Computed values

We ran r²SCAN on CsNaCuSb [Pbcm, #57] and found that its net magnetic moment is 0.00 μB per atom.
When PbTiB2O6 [Pmn21, #31] is calculated with PBE, the volume is 12.8 Å³ per atom.
We ran HSE06 on Pd5Cl14 [C2/m, #12] and found that its computed least direct gap is 1.08 eV.
We ran r²SCAN on Sc5Rh6Si6 [Im-3m, #229] and found that its net magnetic moment is 0.00 μB per atom.
When LiEuCu2P2 [P-3m1, #164] is calculated with r²SCAN, the computed band gap is 0.00 eV.
When CeNi2Sb2 [P4/nmm] is calculated with PBE, the volume is 20.1 Å³ per atom.
When RaMnO(BO3) [Pnma, #62] is calculated with r²SCAN+U+rVV10, the volume is 13.1 Å³ per atom.
When Li4TiTcO6 [C2, #5] is calculated with r²SCAN, the formation energy is -2.43 eV per atom.
When TcCo2RuP2 [Pmn21, #31] is calculated with r²SCAN, the formation energy is -0.51 eV per atom.
Experimentally, FeO(OH) (Pnma) has a density of 4.28 g/cm³ (goethite, specific gravity). We ran r²SCAN+U on goethite (FeO(OH)) and found that its density is 4.23 g/cm³ and its energy above competing phases is -13 meV/atom.
When Ba2ZnIrO6 [Fm-3m] is calculated with r²SCAN, the computed least direct gap is 0.78 eV.
When CuScS2 [P3m1, #156] is calculated with r²SCAN, the density is 3.95 g/cm³ and the energy above competing phases is -32 meV/atom.